Calculated properties

Formula; Space group; System; Method; Remark; Total magnetic moment per atom [μB/atom]; experimental value
MnB4 (manganese tetraboride); Immm; (001)-plane biaxial strain: +1%; DFT-PBEsol; -; 0.11; -
LaNd2SnO; P4/mmm; (001)-plane biaxial strain: -2%; HISS; doubtful: the cells may be in different spin or electronic states, so their differences needn't come from the stated change; 1.36; -
Gd3S2F4; I4/mmm; uniaxial strain ε = -3% along [001]; DFT-PBEsol; -; 2.26; -
CrP2Se6; R3; (0001)-plane biaxial strain: -1.5%; DFT-HSE06; -; 0.22; -
MnS6F2; C2/m; spins alternating (001) planes; DFT-HSE06; -; 0.00; -
Rh2O3(II)-type ferric oxide; -; (100) plane strained biaxially by -2.25%, remaining dimensions unchanged; DFT-HSE06; -; 2.00; unstrained Fe2O3 (γ, Fd-3m): saturation moment per atom = 0.49 μB (approximate)
NbMn2Te6; C2/m; -; rVV10; -; 0.46; -
RbCaVI2Cl4; C2; ↑↓↑↓ spin stacking of (110) planes; DFT-PBEsol; -; 0.00; -
CoPt; P-3m1; in the unit cell of CoNi; DFT-r2SCAN; -; 1.03; unstrained CoPt (CuAu type, P4/mmm): saturation moment per atom = 1 μB (0 K, ordered state)
ordered CoNiGe0.5Si0.5; P4mm; in the unit cell of Pt2Ni2GeSi; DFT-HSE06; -; 0.54; -
NbCr3C4; Pm-3m; (001)-plane biaxial strain: -1%; DFT-PBEsol; -; 0.31; -
IrCu; Pm-3m; -; r²SCAN+SOC; -; 0.43; -
Mn6ZnSn; P-6m2; -; BEEF-vdW; not the ground state; 1.08; -
MnCo2Ga3; P4/mmm; -; MS1; -; 0.50; -
NpSO5; -; 2D sheet, biaxial strain ε_∥ = +1.2%; HISS; -; 0.14; -
Sr2Mn3Bi2O2; I4/mmm; ↑↓↑↓ spin stacking of (100) planes; DFT-r2SCAN; -; 0.00; -
PbMnZnF6; P312; in the unit cell of BaMnZnF6; DFT-HSE06; -; 0.56; -
TiVS2Se2; P-3m1; -; rVV10+SOC; -; 0.13; -
PuRh2Si2; I4/mmm; -; PBEsol+SOC; not the ground state; 0.95; -
Co2Cu5Al; R-3m; uniaxial strain ∥ [0001]: +1.5%, transverse dimensions constant; DFT-r2SCAN; -; 0.46; -
KFeSe2; C2/c; -; SCAN; -; 0.00; -
BaFeRhO6; P312; 1.5 GPa; DFT-HSE06; doubtful; 0.11; -
MgNi2O3; Immm; -; N12; -; 0.63; -
Ti3Ag3Au; Cmcm; Cmcm order with 56% unlike pairs; DFT-r2SCAN; -; 0.09; -